DFT results

Ba1 Pt1 Sn2 in #166 / r2SCAN / minimum optical phonon frequency ω<sub>min</sub> at the Γ point (imaginary modes negative): 65.42 cm-1 / ab-plane electron-phonon resistivity at 300 K: 18.47 μΩ-cm / phonon-limited resistivity along the c axis at 300 K: 44.17 μΩ-cm / λ<sub>e</sub>-ph: 0.343 / mean free path l<sub>e</sub> of conduction electrons at 300 K: 9.637 nm
Be4 O1 Se3 in #38 / PBEsol / minimum optical phonon frequency ω<sub>min</sub> at the Γ point (imaginary modes negative): -340.0 cm-1
Ca1 In2 Si2 in #164 / PBEsol / minimum optical phonon frequency ω<sub>min</sub> at the Γ point (imaginary modes negative): 66.76 cm-1 / ab-plane electron-phonon resistivity at 300 K: 30.05 μΩ-cm / phonon-limited resistivity along the c axis at 300 K: 54.12 μΩ-cm / λ<sub>e</sub>-ph: 0.224 / mean free path l<sub>e</sub> of conduction electrons at 300 K: 14.65 nm
Ge1 P3 Sb1 Si1 Zn2 in #1, using the Zn<sub>2</sub>SnSiSbP<sub>3</sub> cell parameters / r2SCAN / minimum optical phonon frequency ω<sub>min</sub> at the Γ point (imaginary modes negative): 89.22 cm-1
KLiO in Cmce / PBEsol / minimum optical phonon frequency ω<sub>min</sub> at the Γ point (imaginary modes negative): -25.91 cm-1
fct FePt, uniaxial strain ∥ [100]: +3% / HSE06 / minimum optical phonon frequency ω<sub>min</sub> at the Γ point (imaginary modes negative): 146.8 cm-1
Au1 In1 Ni1 Pd1 in #47, -1% isotropic strain within the (001) plane / r2SCAN / minimum optical phonon frequency ω<sub>min</sub> at the Γ point (imaginary modes negative): 86.56 cm-1
Cu1 Hf1 Rh1 Sn1 in #216 / r2SCAN / minimum optical phonon frequency ω<sub>min</sub> at the Γ point (imaginary modes negative): 102.1 cm-1